First-principles data

According to HSE06, HgPb3S3Se (R3m) has a calculated smallest direct gap of 1.061 eV.
According to BEEF-vdW, MAX-phase CGaNb2 (-0.5% uniaxial strain along [0001]) has a density of states within about 0.2 eV of the Fermi level of 0.450 states/eV per atom, an energy relative to the unstrained cell of 0.222 meV/atom and a uniaxial stress, positive in tension of -0.982 GPa.
At the HISS level, A15 GeV3 (Pm-3n, #223) (+3.6% shear strain between [110] and [001]) shows a density of states within about 0.2 eV of the Fermi level of 0.771 states/eV per atom, an energy relative to the unstrained cell of 2.141 meV/atom and a shear stress of 1.628 GPa.
At the PET-OMAD-S (machine-learned potential) level, AgAlPbSe4 (I-4) shows a shear modulus (Hill average) of 14.07 GPa, a Young's modulus (Hill average) of 35.95 GPa, an elastic constant C11 of 36.43 GPa, an elastic constant C12 of 16.23 GPa, an elastic constant C13 of 25.18 GPa and an elastic constant C33 of 43.61 GPa.
At the LDA level, orthorhombic ordered Hf0.75Ti0.25TaSi (Amm2, #38) (-2% uniaxial strain along [010]) shows a calculated band gap of 0.00 eV.
At the MACE-MPA-0+D3(BJ) (machine-learned potential) level, ScTiO3 (Pmn21) shows a bulk modulus of 189 GPa.
According to MACE-MPA-0 (machine-learned potential), trigonal AgCu2Ir3 (P3m1, #156) has a formation energy of 0.17 eV/atom.
According to HSE06+D3, monoclinic C5H5FIN (P2_1/m, #11) (remark: doubtful) has an electron effective mass of 2.39 m_e.